MP2 (Psi4, basis: cc-pwCVTZ) predicts that the elimination of SiO from H$_3$Si-OSiF has an E$_a$ of 1.801 eV.